First-principles data

| compound | symmetry | case | method | remark | result |
|---|---|---|---|---|---|
| reaction 3 AlH3(N(CH3)3)(g) + WF6(g) → W(s) + 3 AlHF2(g) + 3 N(CH3)3(g) + 3 H2(g) | - | - | ωB97M(2) with measured sublimation enthalpies | the same calculation in ωB97M-V missed its lab check | reaction enthalpy at 298 K -4.18 eV |
| hydroxylated m-HfO<sub>2</sub>(-111) with 2.3 terminal OH, 2.3 bridging OH and 2.3 H<sub>2</sub>O per nm² | - | reaction O-H* + Si2Cl6 → O-Si(SiCl3)Cl2* + HCl (first ligand exchange; SiCl3 = trichlorosilyl), 1.31 nm² surface cell | r2SCAN+rVV10 | includes a rearrangement of the surface; other bonds change too | ZPE(adsorbed pre-reaction complex) − ZPE(separated reactants) 0.03 eV |
| a-InGaZnO<sub>4</sub> at a low density of 4.75 g/cm³ | - | O atom (bonded to 1 In and 2 Ga; 3.90 Å from the defect) at an O vacancy holding one H (charge -1; as H on metal; the missing O was bonded to 2 In, 1 Ga and 1 Zn; nearest metals In at 1.7 Å, Ga at 2.0 Å, In at 2.4 Å, Zn at 2.7 Å and Zn at 3.4 Å) | LAK on r2SCAN geometries | such values missed their lab check; a learned potential made the glass; it may ionize in a larger cell; metals trap two of the electrons, and in HSE06 such forms are almost never as stable as charge +1 | NQCC C_Q for ¹⁷O 4.57 MHz |
| H-saturated Si(100)-2×1 (two H per dimer, one on each Si) | - | band of the torsion of CH3 bonded to C (mixed with the skeletal bend at N bonded to two C and Hf; 2 modes per cell) at the reacting site after the step Si-H* + Hf(NEt2)4 → Si-Hf(NEt2)3* + HNEt2, 1.2 nm² supercell | rev-vdW-DF2 | not checked against measurements; the product may have lower forms; less sure, as it couples to atoms that were held | out-of-plane IR intensity per cell 0.1 km/mol |
| 4H-SiC | P6<sub>3</sub>mc, no. 186 | (Vac<sub>C</sub> + N<sub>C</sub>) complex, C h site and C k site, spin polarization 0 μB at q=+1, 1 μB at q=0, metastable atomic arrangement at q=+1 | HISS | such values missed their lab check | Franck–Condon relaxation energy in charge state +1 after a vertical transition from charge state 0 0.62 eV; dimensionless Huang–Rhys coupling constant S for the defect relaxing in charge state +1 from its charge 0 geometry 14; effective phonon energy ħΩ in charge state +1, along the +1/0 configuration coordinate 40 meV; Franck–Condon relaxation energy in charge state 0 after a vertical transition from charge state +1 0.64 eV; dimensionless Huang–Rhys coupling constant S for the defect relaxing in charge state 0 from its charge +1 geometry 13; effective phonon energy ħΩ in charge state 0, along the +1/0 configuration coordinate 43 meV |
| zinc blende ZnSe | - | (Vac<sub>Se</sub> + N<sub>Se</sub>) complex, energetically preferred configuration in each charge state | r²SCAN | not checked against measurements | lowest principal elastic dipole moment at charge -1 and E<sub>F</sub> = E<sub>v</sub> (positive sign: defect expands the lattice) -25.2 eV; intermediate principal value of the elastic dipole tensor (positive = expansive) for charge state -1, Fermi level at the VBM -25.0 eV; maximum principal elastic dipole, charge -1, E<sub>F</sub> − E<sub>VBM</sub> = 0 (positive for expansion) -15.4 eV |
| Pt | Fm-3m | free-standing 0.68 nm thick (111) film, 3 atomic layers, with 7.5 F atoms/nm² adsorbed in an ordered layer on the top face | r2SCAN on rescaled PBEsol geometries | this method missed its lab check on elements' work functions | WF (avg. of top and bottom faces) 6.45 eV |
| hydrolytic Si–F bond cleavage by aqueous acid (H<sub>3</sub>O⁺) in the Si(SiH<sub>3</sub>)<sub>3</sub>–F cluster model of halogen-etched Si | - | 1 M etchant, 6 more waters treated explicitly, associative channel, distinct from the lowest-lying path found | r2SCAN-D4/SMD//B3LYP-D4 | this method missed its lab check; rough, as a constrained structure stands in for a saddle; probably too high, as the hydronium must stay beside the bond | largest free energy barrier at 25 °C measured from the reactants or any preceding minimum 66.9 kJ mol⁻¹ |
| bulk crystalline NiF<sub>2</sub> | P42/mnm | etch reaction NiF2(s) + pyridine(g) → NiF2(py)(g) (py = pyridine) | RPBE//r2SCAN+rVV10 | only r2SCAN+rVV10 has a lab check's verdict | overall reaction energy per removed atom 0.58 eV |
| bare tetragonal SrTiO3(001), SrO-ended | - | ordered monolayer of the alcohol C18H38O (R-OH → RO* + H*, R = octadecyl, H* on a surface anion), coverage 3.3 molecules nm⁻², 1 per surface cell | r2SCAN+rVV10 on rev-vdW-DF2 geometries | not checked against measurements | energy change per molecule on reaction of the gas with the uncoated surface (negative if energy is released) -2.88 eV |
| polar Pca2_1 HfO<sub>2</sub>(001) slab between the Ti faces of two TiN(111) electrodes shorted together | - | 8 cation planes thick, rock-salt TiN strained to fit the film, abrupt single-domain model, polarization counted from cubic fluorite, with 1/2 F added for each outermost cation at its top interface, polarized away from the top interface | PBEsol on r2SCAN+rVV10 geometries | not checked against measurements | shift in the top-electrode electron injection barrier, referenced to the stoichiometric interface 0.16 eV |
| Pd-Al compound Pd<sub>2</sub>Al<sub>3</sub> | P-3m1, no. 164 | suspended (10-10)-oriented film, 3 nm in thickness,, conduction along [1-210] at 300 K, decomposed by atomic-sphere projection, 25 layers of atoms, each face ending in aluminum | r²SCAN | - | fraction of the ballistic conductance carried by surface states (more than 75% of their weight within 5 Å of the surface) 0.0 % |
| magnesium cadmium telluride Mg<sub>3</sub>CdTe<sub>4</sub> | P-43m, no. 215 | Au<sub>Mg</sub>, alloy with an ordered atomic arrangement | r2SCAN+rVV10 with HSE06 band edges | this method missed its lab check | highest stable defect charge state 1 e; q<sub>min</sub> (lowest stable charge state) -1 e |
| O vacancy near the interface of amorphous SiO<sub>2</sub> on one-layer MoS<sub>2</sub> | - | 4.5 Å into the amorphous SiO2 from interface 1, total charge 0, reaction: Si-Si + H2O → Si-OH + H-Si | r2SCAN+rVV10 | one path at one site in one model; may include a change elsewhere in the stack; the reactants have a lower arrangement; not checked against measurements | forward barrier height 2.06 eV |
| (Sr, Ti) co-doped layered hexagonal GaN with 4.17% Sr and 4.17% Ti on the cation sites, layers held flat | - | stress-free, Ga<sub>44</sub>Sr<sub>2</sub>Ti<sub>2</sub>N<sub>48</sub> SQS supercell, one configuration | LDA | not checked against measurements | unit-cell edge length a 3.325 angstrom; lattice constant c 4.655 angstrom |
| Al/W co-doped tetragonal HfO<sub>2</sub> (P42/nmc) with 6.25% Al and 3.12% W on the cation sites | - | stress-free, Hf<sub>29</sub>Al<sub>2</sub>WO<sub>64</sub> SQS supercell, one configuration | r²SCAN | not checked against measurements; the tetragonal cell is distorted, and is tetragonal only on average | mean electronic dielectric constant 4.63 |